Simulation summary

an isolated Pt adatom at the B-type step (triangular microfacet) on Os(0001) was studied in transition-state theory on r2SCAN+rVV10 (remark: this method missed its lab check on barriers), where its hopping rate per path for step descent at 25 °C equals 2.7e+07 s⁻¹, its hopping rate per path for step descent at 100 °C equals 2.3e+08 s⁻¹, its hopping rate per path for step descent at 250 °C equals 2.6e+09 s⁻¹ and its hopping rate per path for step descent at 400 °C equals 9.9e+09 s⁻¹. Within r²SCAN, an O atom (bonded to 3 In; to 3 In and 1 Zn without the defect; 3.94 Å from the defect) at an O vacancy (charge +2; the missing O was bonded to 3 In and 1 Zn; nearest metals Zn at 2.1 Å, In at 2.4 Å, In at 2.5 Å, In at 3.0 Å and Zn at 3.7 Å) in a-InZnO (In:Zn = 2:1) (remark: such values missed their lab check; a learned potential made the glass; includes a lasting rearrangement of the glass) is found to have a NQCC C_Q for ¹⁷O of 4.38 MHz and a quadrupolar asymmetry parameter η_Q of 0.21. Within r²SCAN, interstitial H in amorphous In-Nb oxide (In:Nb = 5:1) (charge -1, with H bonded to In at 1.84 Å, In at 2.09 Å, In at 2.15 Å, and 2.38 Å from the nearest O) (remark: a learned potential made the glass; this method's wavenumbers just missed their lab check) is found to have a highest harmonic vibrational frequency of H of 1548 cm^-1 and a Bader atomic charge of H of -0.46 e. an adatom of Au on free-standing monolayer BiOCl was studied in rev-vdW-DF2 (remark: depends on the cell's size; the same atoms are lower as another defect; one charge is never the lowest in HSE06 (negative U); its spin or shape changed in this method; such values missed their lab check), where its (−/0) defect level above the top of the valence band equals 2.41 eV, its (−/0) defect level below the bottom of the conduction band equals 0.34 eV and its (0/-1) charge transition level relative to the vacuum level equals -5.25 eV. the elementary step *Zn(C2H5)2 + *WCl6 → *Zn(C2H5)2Cl + *WCl5 on the W(110) surface was studied in RPBE//rev-vdW-DF2 (remark: only an estimate, as no saddle converged), where its activation barrier with respect to the separately adsorbed reactants equals 0.84 eV. Within transition-state theory on r2SCAN+rVV10, one Xe atom in a-SiBCN (8 at.% H, Si28B24N54C8H10 supercell) (at one cell's bottleneck, in a ring of 5 Si, 4 B, 1 C and 8 N atoms, centred 1.65 Å from the nearest atom of the undisturbed glass, closest contact Xe to H 2.00 Å) (remark: not checked against measurements; the glass is a bond-switching model; uncertain by an order of magnitude or more; a real film may be far more permeable) is found to have a log10 permeability coefficient (mol m⁻¹ s⁻¹ Pa⁻¹) for that cell at 25 °C, dilute gas of -47.4, a log10 permeability coefficient (mol m⁻¹ s⁻¹ Pa⁻¹) for that cell at 200 °C, dilute gas of -35.2 and a log10 permeability coefficient (mol m⁻¹ s⁻¹ Pa⁻¹) for that cell at 400 °C, dilute gas of -29.1. A surface Ta atom (bonded to 5 N, and to O of the adsorbate; 0.6 Å below the adsorbate-free surface's top heavy atom) beside intact adsorbed SiMe3(OMe) on structurally distorted (100)-oriented cubic TaN with a bare surface (areal coverage of 0.65 per square nanometer) was studied in r2SCAN ΔSCF on r2SCAN+rVV10 geometries (remark: its lab check passed, but had no case like this; the thin slab distorts; the surface is metastable, as it has a lower form; the slab is probably too thin, so it may be 0.4 eV off; at best metastable, as a reacted form is lower), where its Ta 4f7/2 core-level shift with respect to the substrate line equals 0.03 eV, its Ta 4f7/2 XPS shift due to initial-state effects, measured from the substrate's own peak equals -0.05 eV and its relaxation contribution to the Ta 4f7/2 chemical shift with respect to the substrate peak equals 0.08 eV. An O atom (bonded to 1 Ga and 2 Zn at 1.78 to 1.96 Å) in a-GaZnO (Ga:Zn = 1:1) (melt-quench model no. 4, without defects) was studied in HSE06 on r2SCAN geometries (remark: such values missed their lab check; a learned potential made the glass), where its NQCC C_Q for ¹⁷O equals 4.43 MHz. the gas-phase reaction Cr(CO)5(NH3) → Cr(CO)5 + NH3 was studied in a collision-limit estimate on ωB97M(2)//PBE0-D3(BJ) (remark: not checked against measurements), where its log10(k∞,max/s⁻¹) at 200 °C equals 2.6, its log10(k∞,max/s⁻¹) at 300 °C equals 5.2 and its log10(k∞,max/s⁻¹) at 400 °C equals 6.9. Cr_i–B_Si in c-silicon (charge 0, C3v symmetry, local vibrational mode: the only one found about its light atoms) was studied in r²SCAN (remark: further local modes may be missing), where its mode frequency (harmonic) equals 680 cm^-1, its vibrational wavenumber in the harmonic approximation using a cell with 64 sites and a single k point equals 682 cm^-1, its harmonic local-mode frequency with boron-10 substituted for the defect's boron-11 atom equals 709 cm^-1 and its harmonic frequency with one ²⁸Si atom 2.07 Å from the defect's B replaced by ³⁰Si equals 678 cm^-1. Within binary-encounter-Bethe (BEB) theory on G0W0 levels//ωB97X-D3(BJ), gaseous GeCl3(OPh) (name: trichloro(phenoxy)germane) (remark: not checked against measurements) is found to have an electron-impact total ionization cross section (TICS) at 10 eV of 0.208 Å², an electron-impact total ionization cross section (TICS) at 12 eV of 0.871 Å², an electron-impact total ionization cross section (TICS) at 15 eV of 3.74 Å², an electron-impact total ionization cross section (TICS) at 20 eV of 9.96 Å², an electron-impact total ionization cross section (TICS) at 30 eV of 18.9 Å² and an electron-impact total ionization cross section (TICS) at 50 eV of 26.2 Å². S_C–N_C in diamond (carbon) (charge +1, atom: C with 3 C at 1.51 to 1.54 Å and 1 S at 1.68 Å, 1.7 Å from the defect) was studied in PBEsol ΔSCF on r2SCAN geometries (remark: such values missed their lab check; one k-point can split like atoms by about 0.3 eV), where its C 1s core-electron binding energy shift (ΔCEBE) relative to the pristine lattice equals 1.48 eV. Within r2SCAN molecular dynamics, the recoil ejection of Ru from the surface of uncovered Ru(10-10) substrate (Ru recoil of 17.2 eV, one trajectory, polar 50° from the outward normal, azimuth random among open directions, the Ru being the highest atom with 8 bonds to surface Ru atoms, 0.92 nm² cell, 0 K) is found to have a height gained by the ruthenium atom after 132.71 fs of 3.52 Å, a height gained by the ruthenium atom after 177.47 fs of 4.02 Å and a height gained by the ruthenium atom after 234.12 fs of 4.50 Å. The reaction Sn (second layer) + Ge (top layer) → Sn (top layer) + Ge (second layer) (direct exchange between the top two layers; the two bonded atoms swap places directly, with no adatom or vacancy to help) on Ge(001)-(2×1):Cl (2.56 nm² supercell) was studied in transition-state theory on r2SCAN+rVV10 (remark: not checked against measurements; a structure isn't fully relaxed), where its log10 k (k in s⁻¹) at 300 °C equals -5.7, its log10 k (k in s⁻¹) at 400 °C equals -2.7 and its log10 k (k in s⁻¹) at 500 °C equals -0.5. Within r2SCAN on HSE06 geometries, H_i–Sc_Hf in ferroelectric orthorhombic hafnia (charge -1, spin 1/2, about C1 symmetry, nucleus: O with 1 H at 1.03 Å, 1 Sc at 2.14 Å and 2 Hf at 2.18 to 2.30 Å, 1.03 Å from the atom with the most spin) (remark: this charge is never the stable one; the electron may be partly the host's own; in a test radical the isotropic part was over 25% off the all-electron value) is found to have an a_iso(¹⁷O) of -98.8 MHz and an anisotropic ¹⁷O hyperfine coupling constant b (A∥ = a + 2b) of -15.4 MHz. Within HSE06 on r2SCAN geometries, a Ga atom (with a share of the trapped electrons; neighbours O at 1.95, 1.97, 2.09 and 2.24 Å; nearest metal Zn at 2.34 Å; 3.68 Å from the defect) at interstitial H (charge -1; as a hydroxyl; nearest metals Zn at 2.5 Å, Ga at 2.5 Å, Zn at 2.6 Å, Ga at 2.8 Å and Ga at 3.0 Å) in a-GaZnO (Ga:Zn = 5:1) (remark: such values missed their lab check; a learned potential made the glass; metals trap two of the electrons) is found to have a ⁷¹Ga C_Q of -30.4 MHz and a quadrupolar asymmetry parameter η_Q of 0.28. the elementary step CH3C(CH)OH* → CH3C(CH)O* + H* on the Al/Cu-terminated η2-CuAl(001) surface, with cell axes ordered b < c < a was studied in harmonic transition-state theory on r2SCAN+rVV10//rev-vdW-DF2 (remark: the same calculation in rev-vdW-DF2 missed its lab check on barriers), where its log10 of the forward rate constant in s⁻¹ at 200 °C equals 8.8, its log10 of the forward rate constant in s⁻¹ at 300 °C equals 9.6, its log10 of the forward rate constant in s⁻¹ at 400 °C equals 10.1 and its log10 of the site-normalized backward rate constant in s⁻¹ at unit coverages, 300 °C equals 0.7. the P21/c monoclinic phase of ZrO2 with Ba dopants on 6.25% of cation sites and Ta co-dopants on 12.5% (0 GPa, Zr26Ta4Ba2O64 quasirandom supercell, single configuration) was studied in GGA-PBEsol (remark: not checked against measurements), where its computed E_gap (counting any defect levels) equals 3.2 eV. inward migration of S at the Si-terminated t-MoSi2(112) surface (1.2 S/nm², most stable site at depth ≤ 2.15 Å → most stable site at 2.15–4.3 Å depth) was studied in rev-vdW-DF2 (remark: not checked against measurements; metastable, as a structure with a displaced host atom lies over 1 eV lower; the saddle leads to a state with a displaced host atom; not the effective barrier, as the route passes a lower minimum that would trap the atom), where its transition-state energy relative to the initial state, excluding zero-point energy equals 2.39 eV. The band of the O-H stretch of OH bonded to Ga (one mode per cell) at the reacting site after the step O-H* + O-ZnEt* → (O)2Zn* + C2H6 (earlier: ZnEt2 binds at O-H and loses Et as C2H6) on a-InGaZnO4 (6.9 OH/nm²) (1.2 nm² surface cell) was studied in r2SCAN+rVV10 (remark: such values missed their lab check in r2SCAN+rVV10; one small patch, and a learned potential made the glass; the product may have lower forms), where its harmonic normal-mode frequency equals 3805 cm^-1, its Morse-corrected vibrational frequency equals 3619 cm^-1 and its harmonic freq. (deuterated, H → D) equals 2770 cm^-1. O at the Σ3 (111)[1-10] symmetric tilt grain boundary (coherent twin) in fcc Ir (substituting for Ir, 3.12 solute atoms per nm²) was studied in PBEsol + Landauer transport (remark: the same calculation in r2SCAN missed its lab check on pure metals' clean boundaries; may not be converged), where its solute contribution to the specific grain boundary resistance equals 0.291 fΩ m², its RA product equals 0.387 fΩ m², its ⟨R⟩, average electron reflection probability equals 42.5 % and its Landauer conductance per unit area equals 1.099 ×10¹⁵ S/m². Within r²SCAN, an O atom (bonded to 3 In; 3.59 Å from the defect) at an O vacancy holding one H (charge +1; as H on metal; the missing O was bonded to 2 In, 1 Ga and 1 Zn; nearest metals Ga at 1.8 Å, Zn at 2.3 Å, In at 2.6 Å, In at 2.9 Å and In at 3.1 Å) in a-InGaZnO (In:Ga:Zn = 3:1:1) (remark: such values missed their lab check; a learned potential made the glass) is found to have a NQCC C_Q for ¹⁷O of 4.23 MHz and a quadrupolar asymmetry parameter η_Q of 0.77. Within LAK on r2SCAN geometries, an In atom (bonded to 6 O; 3.95 Å from the defect) at two interstitial H from a split H2 (charge 0; as one H on metal and a hydroxyl; the metals nearest to either H are Zn at 1.6 Å, In at 2.7 Å, In at 2.8 Å, Zn at 2.8 Å and In at 3.1 Å) in a-InGaZnO (In:Ga:Zn = 2:1:2) (remark: such values missed their lab check, which had only other elements; a learned potential made the glass) is found to have a ¹¹⁵In NMR quadrupolar coupling parameter C_Q of 167 MHz. the second transition state in the aqueous cleavage of the Sn-O bond of Sn(CH3)(OH)2-OSn(OH)2CH3 (a cluster model of a tin-oxo resist) by NH3 (3 further explicit waters, etchant at 1 mol/L, a path on which the metal first binds the new group; at this point: Sn-O breaks) was studied in B3LYP-D4/C-PCM, where its distance between the central Sn and the leaving O equals 2.961 Å and its imaginary frequency magnitude equals 48 cm^-1. Within harmonic transition-state theory on r2SCAN+rVV10//rev-vdW-DF2, the reaction Ni(iPr-dad)2* → Ni(iPr-dad)* + iPr-dad* on Ni(111) (iPr-dad: 1,4-diisopropyl-1,4-diazabutadiene) (remark: the same calculation in rev-vdW-DF2 missed its lab check on barriers; the barrier may be far too high, as the path may not begin at the reactant's lowest pose; DFT didn't follow the whole path) is found to have a log10 of the forward rate constant in s⁻¹ at 200 °C of -3.4, a log10 of the forward rate constant in s⁻¹ at 300 °C of -0.2, a log10 of the forward rate constant in s⁻¹ at 400 °C of 2.0, a log10 of the site-normalized backward rate constant in s⁻¹ at unit coverages, 300 °C of -9.3 and a log10 γ at 300 °C, γ = reaction probability per gas-surface collision of 0.0. Within ωB97M-V/C-PCM//B3LYP-D4, Si–O bond cleavage in Si(OSiH3)F2-OSiH3 (a cluster model of SiO2) by H3PO4 in aqueous solution (1 M etchant, 6 more waters treated explicitly, associative channel, distinct from the lowest-lying path found) (remark: this method missed its lab check) is found to have a Gibbs free energy barrier at 25 °C (largest rise from the reactants or any preceding minimum) of 88.9 kJ/mol. The reaction O-H* + SiCl4 + NMe3 → O-SiCl3* + NMe3·HCl (first ligand exchange) on α-cristobalite SiO2(101) with 4.9 single silanols per nm² (1.63 nm² cell) was studied in r2SCAN+rVV10 (remark: this method missed its lab check on barriers; a lower path may exist), where its E_act (adsorbed reactants → TS) equals 0.74 eV, its TS energy relative to isolated reactants equals -0.60 eV, its activation barrier for the reverse reaction, starting from the adsorbed products equals 1.99 eV and its largest energy rise from any state to any later state along the reaction coordinate, including product desorption equals 1.40 eV. The reaction Si-Si + HBr → Si-Br + H-Si of one molecule with one Si-Si bond in x = 1.75 composition of a-SiOₓ modeled by Si40O70 (at one 2.3 Å bond picked for a low product, with the attacked Si bonded to 3 O and 1 Si, and the leaving Si to 3 O and 1 Si at angles of 110°, 110° and 111° to the bond, with the molecule beside it, before it reacts) was studied in r2SCAN+rVV10 (remark: the glass is a bond-switching model), where its internuclear distance r(Si–Si), attacked atom to leaving atom equals 2.29 Å, its Si–Br_mol distance at the attacked Si equals 3.17 Å, its r(Br_mol···H_transferred) equals 1.43 Å and its d(Si_leaving–H_transferred) equals 4.69 Å. Within HSE, V_O–P_Si in zircon (ZrSiO4) (charge 0, spin 1/2, about Cs symmetry, nucleus: O with 1 Si at 1.63 Å and 2 Zr at 2.16 to 2.19 Å, 2.16 Å from the atom with the most spin) is found to have a ¹⁷O A-tensor eigenvalue of smallest magnitude of 4.88 MHz, an intermediate-magnitude principal value of the ¹⁷O hyperfine tensor of 8.63 MHz, a largest-magnitude principal value of the ¹⁷O hyperfine tensor of 10.4 MHz and a core-polarization contribution to the ¹⁷O isotropic hyperfine coupling constant of -1.33 MHz. A Ga atom (with a share of the trapped electrons; neighbours O at 1.87, 1.91 and 1.94 Å; nearest metal Ga at 2.39 Å; 4.64 Å from the defect) at interstitial H (charge -1; as a hydroxyl; nearest metals Ga at 2.3 Å, Zn at 2.5 Å, In at 2.6 Å, Ga at 3.1 Å and In at 3.1 Å) in a-InGaZnO (In:Ga:Zn = 2:3:1) was studied in LAK ΔSCF on r2SCAN geometries (remark: not checked against measurements; a learned potential made the glass; metals trap two of the electrons, and in HSE06 such forms are almost never as stable as charge +1; includes a lasting rearrangement of the glass; without the cell's charged background, about 0.2 eV higher per unit of positive charge), where its Ga 2p core-level binding energy shift relative to the Ga average in the defect-free film equals -0.29 eV. In at the fcc Cu Σ7 (321)[-111] symmetric tilt GB (one impurity atom per 0.96 nm²) was studied in RPBE (remark: only its sign in r2SCAN was checked against measurements), where its effect of solute on work of separation, per solute atom, Rice-Wang (positive = cohesion-enhancing, negative = embrittling), without solute rearrangement to other surface sites equals -0.32 eV. the aqueous reaction Si(OH)3-NHSiH3 + HF2⁻ (Si–N scission, SiN_x cluster model) (associative attack at 1 molar etchant, with 4 more water molecules included explicitly) was studied in PBE0-D3(BJ)/SMD//B3LYP-D4 (remark: this method missed its lab check; the change with temperature is unreliable; ωB97M-V's Si-N barriers are far below those from measured etch rates), where its log10 of the pseudo-first-order Eyring rate constant per bond in s⁻¹ at 80 °C and 1 mol/L etchant equals 4.3.